Calculated properties

Compound; Space group; Case; Theory; Remark; Result
Nb3P2; P4/m, no. 83; -; r2SCAN+rVV10; -; bulk modulus B 202 GPa
hexagonal Mn2P; -; -; r²SCAN; -; "modulus of elasticity in shear 87 GPa; Young's modulus 207 GPa"
BiInSe; Pnma; (001) surface; r2SCAN+rVV10; -; surface energy 0.5 J/m²
Cu2CdSnTe2Se2; Fmm2, no. 42; -; Boltzmann equation in r2SCAN+rVV10; without scattering by electrons; "max/min LTC anisotropy at 300 K (DFT-r2SCAN + BTE) 1.28; lattice thermal conductivity along the least conductive direction at 300 K (BTE, r2SCAN) 3.47 W m-1 K-1; average κL at 300 K (BTE, r2SCAN) 4.04 W m-1 K-1; direction-averaged lattice thermal conductivity κL for 20 nm grains at 300 K from dispersion-corrected r2SCAN 1.16 W m-1 K-1"